Calculated properties

1. K2NaLiPbO4 [Cm]: vdW-DF-cx conduction-band effective mass 0.40 m_0
2. HfSHBr [R3m], free-standing 2D crystal, 2 layers: GGA-PBEsol (remark: doubtful: the result may have an error that comes from the set-up or the analysis) conduction-band effective mass 2.82 m_0
3. Ag2CdGeTe2S2 [C2]: r²SCAN conduction-band effective mass 0.11 m_0
4. Hf2PtS2TeSe3 [Cm]: r2SCAN+D3(BJ) conduction-band effective mass 0.95 m_0
5. ordered WSe0.25S0.5Te1.25 [Cm]: rev-vdW-DF2 conduction-band effective mass 0.47 m_0
6. ZrSnS4 [Pmn2_1], free-standing 2D crystal, 1 layer: r2SCAN+rVV10 conduction-band effective mass 0.34 m_0
7. Rb2MnHgCl6 [R-3]: r²SCAN (remark: not the ground state) conduction-band effective mass 0.34 m_0
8. Hf4PtS10 [C2/m]: vdW-DF-C09 (remark: doubtful) conduction-band effective mass 0.90 m_0
9. ScSiSe3 [R-3]: rVV10 conduction-band effective mass 0.96 m_0
10. Ba2CaF6 [Immm]: HISS conduction-band effective mass 0.53 m_0
11. Cs2CuMnI3Cl3 [Fmm2]: r²SCAN conduction-band effective mass 0.99 m_0
12. Ag2Cu4AsPS8 [Pm]: GGA-PBEsol conduction-band effective mass 0.15 m_0
13. In2GaP2Sb [Cm]: r2SCAN+SOC (remark: doubtful: the gap is so narrow that the bands may be inverted) conduction-band effective mass 0.05 m_0
14. ScBiS3 [P2_1/m]: GGA-PBEsol conduction-band effective mass 0.71 m_0
15. kermesite (Sb2OS2), free-standing 2D crystal, 2 layers: rev-vdW-DF2 conduction-band effective mass 1.15 m_0
16. CsKIn2F6 [R3]: r²SCAN (remark: doubtful) conduction-band effective mass 0.93 m_0
17. TlO3Br [R3m]: BEEF-vdW conduction-band effective mass 0.73 m_0
18. KNa2Au3P2 [R-3m]: GGA-PBEsol (remark: doubtful: the gap is so narrow that the bands may be inverted) conduction-band effective mass 0.22 m_0
19. GaSF [Pnnm], free-standing 2D crystal, 1 layer: rVV10 conduction-band effective mass 0.34 m_0
20. PbMn2Br6 [C2/m]: rVV10 conduction-band effective mass 1.97 m_0
21. Zn2HfGeO6 [R3]: LDA conduction-band effective mass 0.32 m_0
22. BaPbO2 [Pmc2_1]: MVS (remark: doubtful) conduction-band effective mass 0.54 m_0
23. InSbS [C2/m], free-standing 2D crystal, 1 layer: r2SCAN+D3(BJ) conduction-band effective mass 0.27 m_0
24. cubic Si3N4: r²SCAN conduction-band effective mass 0.38 m_0 [measured: Si3N4 (amorphous): electron mass 0.5 m_e (film, approximate value)]